First-principles data

| compound | space group | functional | result |
|---|---|---|---|
| rhombohedral Mn3NiLa4O12 | R-3 | r2SCAN+U fit to orders | magnon bandwidth from energy mapping 245 meV; paramagnetic Curie temperature θ_p by total-energy mapping of magnetic orders 753 K; mean-field Curie temperature from energy mapping 782 K; spin wave stiffness coefficient from exchange constants fitted to spin configurations 160 meV Å² |
| monoclinic Cr2Se2IBr | Pm | r2SCAN+rVV10 fit to orders | magnon bandwidth from energy mapping 126 meV; paramagnetic Curie temperature θ_p by total-energy mapping of magnetic orders 487 K; magnetic ordering temperature T_ord in the mean-field approximation (energy-mapping method) 487 K |